Relaxed structures from a DFT study of interstitial C near the interface of SiO2 on 4H-SiC(1-100)

They can include metastable forms and reference structures, such as a clean host or a free molecule. Learned potentials proposed many of the starting structures, and made any amorphous part.

A periodic cell (C81H4O69Si112, charge +1, net moment 1 μB), relaxed in r2SCAN:
266
Lattice="12.3112 0 0 0 10.0772 0 -0.1149 0.7693 25.09" pbc="T T T"
Si 4.501 5.309 0.176
C 1.453 7.207 0.208
C 4.577 7.221 0.192
H 3.011 10.068 0.184
Si 1.459 5.318 0.297
C 10.694 7.046 0.318
Si 10.727 5.151 0.364
C 7.575 7.512 0.473
C 6.08 4.608 0.985
Si 6.065 2.704 1.141
Si 2.998 2.822 1.123
C 9.118 4.556 1.099
Si 3.004 7.797 1.133
Si 9.172 2.703 1.232
Si 12.278 2.677 1.153
C 12.283 4.566 1.169
C 3.011 4.712 1.184
Si 12.253 7.784 1.169
Si 9.249 7.892 1.23
C 3.011 9.665 1.207
C 6.102 9.727 1.226
C 9.188 9.743 1.22
C 12.21 9.662 1.193
Si 5.977 7.87 1.257
C 1.503 2.118 2.029
C 4.517 2.154 2.015
Si 1.471 0.225 2.052
Si 7.631 0.24 2.128
Si 10.728 0.239 2.125
Si 4.532 0.265 2.064
C 7.61 2.125 2.073
C 10.732 2.124 2.08
Si 9.144 5.246 2.899
Si 6.091 5.252 2.87
C 9.181 7.15 2.932
C 12.254 7.132 2.931
C 3.013 7.173 2.925
Si 12.259 5.231 2.95
Si 3.016 5.284 2.951
C 6.07 7.15 2.958
Si 1.486 2.738 3.823
Si 4.541 2.748 3.814
Si 7.627 2.742 3.84
Si 10.718 2.741 3.847
C 1.484 4.627 3.841
C 4.564 4.634 3.796
C 7.62 4.633 3.793
C 10.694 4.628 3.803
Si 1.477 7.78 3.834
Si 4.534 7.787 3.849
Si 7.632 7.774 3.839
Si 10.729 7.766 3.847
C 1.469 9.668 3.83
C 4.553 9.678 3.832
C 7.641 9.658 3.866
C 10.715 9.654 3.866
Si 3.01 0.219 4.725
Si 6.091 0.22 4.731
Si 12.256 0.216 4.743
C 3.014 2.113 4.707
C 6.086 2.114 4.695
C 9.175 2.112 4.72
C 12.255 2.114 4.716
Si 9.181 0.214 4.753
Si 1.48 5.253 5.623
Si 4.563 5.255 5.591
Si 7.635 5.255 5.593
Si 10.709 5.253 5.599
C 1.482 7.148 5.612
C 7.647 7.146 5.6
C 10.72 7.143 5.61
C 4.555 7.151 5.609
Si 3.015 2.731 6.485
Si 6.099 2.73 6.472
Si 9.184 2.731 6.504
Si 12.251 2.733 6.497
C 3.028 4.62 6.495
C 6.097 4.618 6.465
C 9.179 4.62 6.481
C 12.242 4.622 6.496
Si 3.021 7.768 6.511
Si 6.106 7.771 6.491
Si 9.186 7.77 6.506
Si 12.255 7.768 6.515
C 3.016 9.657 6.496
C 6.105 9.658 6.493
C 9.19 9.657 6.515
C 12.256 9.655 6.51
C 4.563 2.101 7.334
C 1.47 2.103 7.367
C 7.639 2.102 7.359
C 10.725 2.111 7.403
Si 1.479 10.286 7.396
Si 4.562 10.282 7.373
Si 7.647 10.286 7.388
Si 10.728 10.289 7.414
Si 6.102 5.244 8.243
Si 3.034 5.242 8.291
Si 9.188 5.247 8.271
Si 12.241 5.245 8.289
C 3.035 7.136 8.286
C 6.125 7.136 8.252
C 9.193 7.14 8.274
C 12.253 7.138 8.294
Si 1.466 2.715 9.142
Si 4.572 2.721 9.093
Si 7.644 2.723 9.135
C 7.637 4.611 9.101
C 4.576 9.632 9.134
Si 10.731 2.73 9.199
C 1.471 4.605 9.152
C 4.589 4.61 9.171
C 10.708 4.621 9.213
Si 4.601 7.748 9.156
Si 1.491 7.76 9.172
Si 7.657 7.764 9.163
Si 10.713 7.765 9.196
C 1.48 9.646 9.17
C 7.661 9.649 9.155
C 10.738 9.654 9.189
C 3.032 2.062 9.922
C 6.09 2.083 9.966
C 9.177 2.092 10.029
Si 3.04 10.241 10.026
Si 6.111 10.276 10.011
C -0.035 2.111 10.119
Si -0.041 10.285 10.105
Si 9.198 10.287 10.064
Si 1.473 5.246 10.924
Si 7.635 5.245 10.852
C 1.503 7.137 10.945
C 4.65 7.123 10.936
C 7.668 7.143 10.941
Si 4.636 5.229 10.99
Si 10.707 5.268 11.024
C 10.701 7.161 10.998
Si 3.02 2.708 11.624
Si 6.053 2.681 11.724
Si 9.196 2.69 11.806
C 3.023 4.596 11.751
C 9.112 4.567 11.777
Si 3.098 7.707 11.787
Si -0.044 7.773 11.824
Si 6.161 7.807 11.84
C 3.06 9.577 11.806
C 6.125 9.68 11.776
Si -0.03 2.762 11.942
C 6.197 4.556 11.863
C -0.052 4.656 11.923
Si 9.166 7.824 11.88
C -0.03 9.636 11.902
C 9.209 9.701 11.852
C 4.501 2.095 12.596
C 7.59 2.115 12.642
C 1.598 2.055 12.665
C 10.72 2.094 12.73
Si 1.561 10.226 12.716
Si 4.579 10.281 12.666
Si 7.636 10.325 12.696
Si 10.751 10.297 12.811
O 8.693 4.944 13.149
O 3.279 6.934 13.239
O 12.22 7.106 13.322
Si 7.152 4.448 13.524
Si 2.989 5.341 13.461
O 6.374 7.483 13.464
O 8.973 7.553 13.507
Si 0.081 5.506 13.604
H 10.648 2.489 13.754
O 7.296 2.837 13.892
O 2.111 2.536 13.963
Si 3.758 2.776 14.133
H 4.617 9.822 14.069
O 1.559 5.257 14.197
O 1.744 9.715 14.247
O 7.601 9.698 14.207
O 4.004 4.403 14.332
Si 7.652 8.065 14.34
O 10.827 9.824 14.382
O 11.382 5.038 14.766
O 6.668 5.123 14.869
O 4.2 2.05 15.481
Si 1.782 8.965 15.68
O 2.812 7.703 15.76
O 7.667 7.741 15.925
O 0.257 8.474 15.948
Si 11.205 9.357 15.893
Si 11.362 4.614 16.322
O 11.066 3.022 16.399
Si 6.131 5.126 16.386
O 5.111 6.382 16.449
O 9.986 8.581 16.582
O 11.52 0.537 16.848
Si 4.032 7.502 16.823
O 2.293 10.038 16.799
Si 4.22 2.806 16.911
O 5.515 3.741 16.945
O 10.143 5.38 17.026
O 2.992 3.848 17.075
O 0.468 4.877 17.103
O 4.663 9.007 17.069
Si 8.549 8.235 17.227
O 7.436 5.21 17.29
Si 11.748 1.985 17.437
O 0.992 2.369 17.654
Si 3.628 10.113 17.73
Si 1.561 3.883 17.797
O 4.19 1.546 17.934
Si 8.846 5.435 17.981
O 7.819 9.496 17.983
O 3.359 7.07 18.241
O 8.745 7.041 18.346
O 11.111 2.163 18.909
O 8.992 4.232 19.079
O 3.305 9.545 19.223
O 1.829 4.277 19.342
O 9.76 9.739 19.526
Si 8.157 10.071 19.48
Si 3.527 7.972 19.573
O 7.98 1.641 19.695
O 12.108 8.231 20.031
O 5.032 7.754 20.114
Si 8.631 3.092 20.204
Si 11.355 2.138 20.507
Si 10.967 9.305 20.504
O 2.385 7.499 20.595
O 7.25 9.195 20.566
Si 1.243 4.342 20.84
O 0.212 3.112 21.042
O 0.477 5.775 20.998
Si 0.828 7.36 20.97
O 11.682 10.688 20.967
O 9.939 2.673 21.077
Si 6.265 7.99 21.118
O 7.747 3.985 21.258
O 7.045 6.568 21.312
O 10.122 8.554 21.647
O 2.463 4.162 21.93
Si 7.894 5.39 22.043
O 9.426 6.038 22.189
O 0.649 7.97 22.457
O 5.567 8.282 22.57
Si 9.754 7.525 22.761
O 2.96 8.956 23.12
O 8.279 7.997 23.412
Si 2.734 4.54 23.474
O 7.428 5.048 23.577
Si 1.406 8.811 23.601
Si 4.5 8.907 23.613
O 4.07 5.477 23.747
O 0.764 10.324 23.681
O 4.983 10.471 23.735
O 7.634 0.831 23.922
O 10.471 0.828 23.893
O 1.437 5.446 23.888
O 10.735 8.011 23.972
H 10.668 5.478 24.052
C 7.736 7.524 24.492
Si 11.968 1.048 24.559
Si 6.147 1.109 24.589
Si 9.064 1.218 24.613
O 2.851 3.303 24.564
O 5.947 2.72 24.757
O 12.178 2.671 24.763
O 9.068 2.837 24.811
Si 7.515 5.695 25.071

A periodic cell (C81H4O69Si112, charge +2), relaxed in r2SCAN:
266
Lattice="12.3112 0 0 0 10.0772 0 -0.1149 0.7693 25.09" pbc="T T T"
C 4.597 7.211 0.142
Si 7.601 5.123 0.163
Si 4.509 5.296 0.167
C 1.469 7.207 0.208
H 3.027 10.066 0.165
Si 1.49 5.319 0.297
C 7.67 7.124 0.271
Si 10.776 5.247 0.412
C 10.709 7.113 0.377
C 6.067 4.604 1.037
Si 6.079 2.705 1.136
Si 12.286 2.667 1.146
Si 3.014 2.809 1.114
C 9.166 4.587 1.051
C 12.292 4.566 1.143
Si 3.032 7.796 1.121
Si 9.181 2.718 1.213
C 3.026 4.704 1.179
Si 6.04 7.826 1.161
Si 12.289 7.82 1.177
C 3.029 9.662 1.187
C 6.144 9.684 1.173
C 9.181 9.7 1.185
C 12.225 9.685 1.18
Si 9.231 7.845 1.257
Si 1.49 0.232 2.045
Si 4.562 0.24 2.042
C 1.514 2.123 2.021
C 4.537 2.134 2.002
Si 7.646 0.23 2.107
Si 10.724 0.228 2.109
C 7.627 2.126 2.054
C 10.731 2.122 2.061
Si 6.09 5.243 2.889
Si 3.031 5.281 2.949
Si 9.174 5.252 2.926
C 6.11 7.144 2.89
C 9.175 7.146 2.949
C 12.264 7.137 2.922
C 3.032 7.17 2.906
Si 12.273 5.238 2.957
Si 1.498 2.735 3.82
Si 4.554 2.738 3.809
Si 7.639 2.733 3.834
Si 10.728 2.733 3.841
C 1.496 4.626 3.829
C 4.569 4.628 3.8
C 7.637 4.624 3.78
C 10.714 4.625 3.802
Si 1.496 7.781 3.829
Si 4.562 7.785 3.817
Si 7.634 7.775 3.842
C 1.483 9.667 3.816
C 4.574 9.672 3.811
C 7.651 9.658 3.849
Si 10.739 7.772 3.85
C 10.723 9.656 3.851
Si 3.027 0.215 4.715
Si 6.104 0.218 4.725
Si 9.19 0.213 4.749
Si 12.268 0.215 4.736
C 3.026 2.11 4.697
C 6.099 2.111 4.686
C 9.186 2.11 4.712
C 12.266 2.113 4.705
Si 1.489 5.253 5.623
Si 4.571 5.252 5.594
Si 7.647 5.253 5.595
Si 10.722 5.253 5.607
C 1.493 7.147 5.601
C 4.574 7.148 5.582
C 7.65 7.144 5.594
C 10.729 7.143 5.603
Si 3.025 2.729 6.483
Si 6.109 2.728 6.471
Si 9.194 2.729 6.504
Si 12.26 2.731 6.495
C 3.035 4.619 6.491
C 6.107 4.616 6.458
C 9.19 4.619 6.477
C 12.253 4.62 6.493
Si 3.036 7.767 6.499
Si 6.113 7.77 6.49
Si 9.192 7.77 6.505
Si 12.266 7.768 6.513
C 3.028 9.655 6.483
C 6.115 9.656 6.484
C 9.198 9.656 6.506
C 12.265 9.655 6.499
C 4.572 2.1 7.328
C 1.48 2.102 7.36
C 7.649 2.102 7.355
C 10.735 2.11 7.397
Si 1.49 10.285 7.391
Si 4.572 10.282 7.37
Si 7.656 10.286 7.387
Si 10.737 10.289 7.411
Si 6.109 5.243 8.244
C 6.13 7.135 8.247
Si 3.039 5.242 8.293
Si 9.195 5.248 8.274
Si 12.248 5.246 8.292
C 3.045 7.136 8.274
C 9.198 7.141 8.269
C 12.259 7.138 8.287
Si 1.472 2.715 9.142
Si 4.579 2.721 9.093
Si 7.65 2.724 9.136
C 7.643 4.611 9.099
C 4.582 9.633 9.128
Si 10.738 2.73 9.2
C 1.476 4.605 9.152
C 4.595 4.61 9.167
C 10.715 4.622 9.211
Si 4.607 7.749 9.155
Si 1.498 7.76 9.168
Si 7.662 7.765 9.164
Si 10.719 7.766 9.196
C 1.487 9.646 9.163
C 7.668 9.65 9.151
C 10.744 9.655 9.184
C 3.038 2.062 9.919
C 6.096 2.084 9.964
C 9.183 2.093 10.027
Si 3.047 10.242 10.024
Si 6.116 10.277 10.009
C -0.029 2.112 10.117
Si -0.035 10.285 10.104
Si 9.204 10.288 10.063
Si 1.473 5.247 10.93
Si 7.637 5.247 10.855
C 1.506 7.138 10.94
C 4.654 7.124 10.934
C 7.671 7.145 10.941
Si 4.638 5.231 10.993
Si 10.71 5.269 11.029
C 10.703 7.163 10.997
Si 3.025 2.709 11.624
Si 6.056 2.684 11.726
Si 9.2 2.693 11.807
C 3.024 4.596 11.752
C 9.113 4.57 11.778
Si 3.1 7.707 11.786
Si -0.042 7.773 11.826
Si 6.164 7.809 11.843
C 3.064 9.578 11.802
C 6.129 9.682 11.773
Si -0.026 2.764 11.944
C 6.198 4.559 11.864
C -0.055 4.658 11.933
Si 9.167 7.827 11.884
C -0.027 9.636 11.9
C 9.212 9.703 11.851
C 4.505 2.096 12.595
C 7.593 2.119 12.64
C 1.601 2.057 12.662
C 10.723 2.095 12.73
Si 1.564 10.229 12.711
Si 4.583 10.283 12.664
Si 7.639 10.331 12.693
Si 10.754 10.3 12.812
O 8.693 4.95 13.15
O 3.276 6.93 13.236
O 12.219 7.107 13.324
Si 7.152 4.452 13.53
Si 2.984 5.338 13.466
O 6.377 7.489 13.468
O 8.971 7.562 13.513
Si 0.071 5.508 13.624
H 10.652 2.491 13.753
O 7.299 2.84 13.891
O 2.113 2.535 13.96
Si 3.76 2.774 14.135
H 4.62 9.82 14.066
O 1.554 5.255 14.204
O 1.745 9.729 14.245
O 7.601 9.71 14.205
O 4.001 4.402 14.336
Si 7.651 8.079 14.346
O 10.826 9.831 14.386
O 11.371 5.061 14.802
O 6.668 5.122 14.882
O 4.204 2.043 15.481
O 2.815 7.712 15.734
Si 1.784 8.975 15.673
O 7.661 7.78 15.94
O 0.262 8.485 15.947
Si 11.209 9.363 15.895
O 11.048 3.031 16.437
Si 11.345 4.625 16.357
Si 6.125 5.119 16.398
O 5.095 6.369 16.472
O 10.003 8.569 16.592
Si 4.008 7.489 16.816
O 2.293 10.04 16.803
O 11.507 0.541 16.862
Si 4.216 2.79 16.916
O 5.504 3.736 16.959
O 2.971 3.812 17.077
O 0.462 4.88 17.118
O 10.136 5.365 17.114
O 4.653 8.983 17.096
Si 8.555 8.27 17.234
O 7.429 5.21 17.306
Si 11.713 1.983 17.473
O 0.949 2.376 17.734
Si 3.622 10.102 17.741
Si 1.549 3.882 17.809
O 4.194 1.53 17.942
Si 8.815 5.465 18.032
O 7.897 9.574 17.995
O 3.273 7.062 18.214
O 8.713 7.077 18.361
O 11.042 2.114 18.944
O 8.909 4.32 19.211
O 3.288 9.526 19.235
O 1.836 4.315 19.345
Si 3.514 7.946 19.543
Si 8.145 10.118 19.519
O 9.713 9.688 19.723
O 7.985 1.689 19.784
O 5.041 7.685 19.999
O -0.06 8.321 20.004
Si 8.6 3.153 20.321
Si 11.322 2.141 20.535
O 7.143 9.26 20.518
Si 11.028 9.28 20.549
O 2.441 7.473 20.652
Si 1.233 4.347 20.829
O 0.199 3.121 21.022
O 0.453 5.792 20.998
Si 0.873 7.366 20.958
Si 6.224 8.002 21.03
O 11.653 10.697 21.041
O 9.939 2.727 21.143
O 7.085 6.628 21.25
O 7.743 4.023 21.455
O 10.401 8.265 21.653
O 2.446 4.164 21.926
Si 7.846 5.499 22.113
O 9.409 6.01 22.319
O 0.611 7.89 22.504
O 5.451 8.252 22.458
Si 10.349 7.207 22.808
O 8 8.513 23.012
O 2.925 8.98 23.099
Si 2.739 4.526 23.467
Si 1.396 8.804 23.608
Si 4.473 8.904 23.557
O 4.086 5.446 23.746
O 7.335 5.526 23.677
O 0.732 10.301 23.66
O 5.011 10.452 23.692
O 7.639 0.882 23.901
O 10.478 0.883 23.872
O 1.451 5.447 23.888
H 10.992 5.977 23.909
O 10.423 8.225 24.078
C 7.751 8.27 24.102
Si 11.972 1.066 24.544
Si 6.144 1.129 24.559
Si 9.073 1.243 24.598
O 2.849 3.288 24.556
O 5.942 2.737 24.739
O 12.197 2.687 24.744
O 9.068 2.864 24.791

A periodic cell (C81H4O69Si112, charge +1, net moment 1 μB), relaxed in r2SCAN:
266
Lattice="12.3112 0 0 0 10.0772 0 -0.1149 0.7693 25.09" pbc="T T T"
Si 7.626 5.14 0.201
Si 4.508 5.283 0.183
C 1.458 7.186 0.208
C 4.593 7.194 0.163
H 3.018 10.042 0.175
Si 1.464 5.295 0.3
C 7.636 7.108 0.312
Si 10.733 5.138 0.366
C 10.706 7.029 0.357
C 6.068 4.587 1.044
Si 6.079 2.689 1.146
Si 3.006 2.791 1.117
C 9.136 4.558 1.146
Si 3.022 7.771 1.122
Si 9.165 2.702 1.242
Si 12.278 2.654 1.159
C 12.285 4.542 1.172
C 3.015 4.684 1.184
Si 6.06 7.783 1.184
Si 9.216 7.786 1.213
Si 12.263 7.766 1.176
C 3.021 9.638 1.197
C 12.211 9.643 1.189
C 6.137 9.657 1.191
C 9.174 9.664 1.191
Si 1.478 0.201 2.047
Si 4.558 0.217 2.044
C 1.508 2.094 2.028
C 4.53 2.114 2.007
Si 7.641 0.199 2.114
Si 10.712 0.197 2.111
C 7.615 2.094 2.077
C 10.723 2.092 2.076
Si 6.085 5.223 2.901
Si 9.159 5.222 2.939
C 3.023 7.148 2.915
C 6.092 7.121 2.926
C 9.173 7.12 2.943
C 12.258 7.11 2.934
Si 12.264 5.208 2.954
Si 3.02 5.258 2.953
Si 1.491 2.715 3.822
Si 4.545 2.717 3.81
Si 7.63 2.713 3.845
Si 10.721 2.712 3.847
C 1.489 4.604 3.843
C 4.559 4.606 3.81
C 7.622 4.603 3.811
C 10.707 4.601 3.821
Si 7.633 7.748 3.841
Si 10.727 7.744 3.845
Si 1.485 7.756 3.83
Si 4.553 7.762 3.826
C 1.475 9.644 3.824
C 4.565 9.651 3.82
C 7.645 9.633 3.86
C 10.714 9.631 3.86
Si 3.019 0.194 4.715
Si 6.096 0.196 4.726
Si 12.259 0.194 4.735
C 3.019 2.089 4.705
C 6.088 2.089 4.697
C 9.179 2.088 4.724
C 12.26 2.091 4.714
Si 9.183 0.191 4.751
Si 1.483 5.234 5.625
Si 4.563 5.234 5.598
Si 7.637 5.233 5.604
Si 10.716 5.233 5.609
C 1.486 7.129 5.609
C 4.564 7.13 5.596
C 7.647 7.125 5.603
C 10.721 7.124 5.61
Si 3.018 2.712 6.484
Si 6.101 2.711 6.473
Si 9.187 2.713 6.506
Si 12.254 2.715 6.496
C 3.028 4.602 6.501
C 6.097 4.599 6.472
C 9.183 4.602 6.489
C 12.247 4.604 6.503
Si 3.028 7.75 6.503
Si 6.108 7.753 6.491
Si 9.186 7.752 6.506
Si 12.257 7.751 6.512
C 3.021 9.639 6.49
C 6.108 9.639 6.491
C 9.191 9.639 6.514
C 12.258 9.638 6.505
C 4.564 2.084 7.335
C 1.473 2.087 7.366
C 7.641 2.087 7.361
C 10.729 2.095 7.404
Si 1.482 10.27 7.39
Si 4.565 10.267 7.37
Si 7.649 10.27 7.387
Si 10.73 10.274 7.411
Si 6.102 5.23 8.248
Si 3.033 5.229 8.294
Si 9.19 5.235 8.276
Si 12.242 5.233 8.293
C 3.038 7.124 8.282
C 6.124 7.122 8.254
C 9.193 7.128 8.277
C 12.253 7.126 8.293
Si 1.466 2.705 9.141
Si 4.573 2.71 9.093
Si 7.644 2.713 9.135
C 7.637 4.601 9.105
C 4.576 9.621 9.133
Si 10.733 2.72 9.2
C 1.47 4.595 9.158
C 4.588 4.599 9.175
C 10.71 4.611 9.218
Si 4.601 7.738 9.156
Si 1.493 7.75 9.167
Si 7.657 7.754 9.165
Si 10.713 7.755 9.197
C 1.48 9.636 9.166
C 7.662 9.639 9.156
C 10.738 9.644 9.187
C 3.031 2.053 9.922
C 6.091 2.075 9.967
C 9.177 2.084 10.031
Si 3.04 10.233 10.022
Si 6.11 10.268 10.009
C -0.034 2.106 10.121
Si -0.042 10.279 10.101
Si 9.199 10.279 10.063
Si 1.468 5.242 10.929
Si 7.633 5.239 10.856
C 1.502 7.133 10.941
C 4.649 7.117 10.939
C 7.667 7.138 10.947
Si 4.633 5.224 10.994
Si 10.705 5.264 11.029
C 10.699 7.157 11.003
Si 3.019 2.704 11.621
Si 6.053 2.679 11.723
Si 9.195 2.688 11.806
C 3.018 4.592 11.753
C 9.11 4.564 11.779
Si 3.095 7.702 11.787
Si -0.043 7.774 11.82
Si 6.159 7.803 11.844
C 3.058 9.572 11.804
C 6.124 9.676 11.775
Si -0.03 2.762 11.945
C 6.194 4.553 11.867
C 12.253 4.658 11.937
Si 9.163 7.821 11.887
C -0.033 9.635 11.897
C 9.208 9.698 11.854
C 4.501 2.091 12.591
C 7.589 2.116 12.642
C 1.598 2.055 12.664
C 10.719 2.094 12.73
Si 1.557 10.228 12.705
Si 4.577 10.278 12.663
Si 7.634 10.327 12.692
Si 10.75 10.299 12.811
O 8.691 4.944 13.152
O 3.268 6.928 13.239
O 12.237 7.12 13.322
Si 7.15 4.448 13.53
Si 2.98 5.335 13.463
O 6.371 7.489 13.472
O 8.966 7.559 13.518
Si 0.074 5.522 13.619
H 10.646 2.487 13.754
O 7.295 2.836 13.894
O 2.117 2.528 13.963
Si 3.763 2.774 14.127
H 4.611 9.822 14.068
O 1.552 5.247 14.206
O 1.726 9.728 14.238
O 7.596 9.711 14.206
O 4.005 4.402 14.327
Si 7.646 8.08 14.347
O 10.825 9.845 14.389
O 11.363 5.124 14.8
O 6.674 5.127 14.879
O 4.228 2.059 15.474
O 2.798 7.731 15.74
Si 1.77 8.994 15.674
O 7.652 7.785 15.941
Si 11.195 9.395 15.905
O 0.247 8.513 15.967
Si 11.346 4.659 16.345
O 11.079 3.058 16.354
Si 6.123 5.154 16.391
O 5.093 6.405 16.44
O 9.977 8.614 16.591
Si 4.011 7.526 16.807
O 2.289 10.079 16.778
O 11.494 0.577 16.869
Si 4.217 2.827 16.898
O 2.967 3.847 17.025
O 5.502 3.774 16.959
O 0.456 4.908 17.124
O 10.126 5.372 17.108
O 4.648 9.028 17.06
Si 8.533 8.3 17.236
O 7.419 5.256 17.307
Si 11.721 2.038 17.43
O 0.964 2.401 17.693
Si 3.619 10.145 17.714
Si 1.561 3.91 17.792
O 4.186 1.573 17.928
Si 8.81 5.494 18.033
O 7.833 9.589 17.983
O 3.307 7.101 18.214
O 8.718 7.107 18.36
O 11.038 2.281 18.876
O 8.894 4.349 19.201
O 3.281 9.58 19.204
O 1.892 4.322 19.321
Si 3.514 8.007 19.538
O 9.761 9.806 19.532
Si 8.159 10.16 19.49
O 7.978 1.727 19.783
O 5.048 7.787 19.995
O 12.148 8.297 20.004
Si 8.614 3.187 20.325
Si 11.356 2.234 20.464
O 7.227 9.263 20.534
Si 11.025 9.4 20.455
O 2.41 7.551 20.609
Si 1.282 4.395 20.81
O 11.75 0.709 20.867
O 0.224 3.191 20.985
O 0.506 5.823 20.951
Si 0.844 7.407 20.956
Si 6.24 8.04 21.038
O 9.965 2.746 21.113
O 7.029 6.626 21.252
O 7.804 4.071 21.475
O 10.256 8.714 21.679
O 2.48 4.184 21.916
Si 7.885 5.557 22.121
O 9.404 6.235 22.203
O 0.634 7.964 22.462
O 5.471 8.294 22.459
Si 9.752 7.71 22.748
O 8.184 8.347 23.104
O 2.941 8.972 23.128
Si 2.743 4.524 23.473
Si 1.395 8.802 23.608
Si 4.486 8.904 23.589
O 7.439 5.536 23.701
O 0.749 10.312 23.675
O 4.991 10.464 23.713
O 4.093 5.436 23.757
O 7.643 0.862 23.899
O 10.47 0.852 23.884
O 1.449 5.432 23.887
H 10.656 5.489 24.046
O 10.632 8.099 24.029
C 7.475 8.405 24.122
Si 11.967 1.041 24.559
Si 6.148 1.101 24.579
Si 9.07 1.224 24.619
O 2.848 3.278 24.556
O 5.956 2.713 24.756
O 12.185 2.661 24.764
O 9.059 2.842 24.819
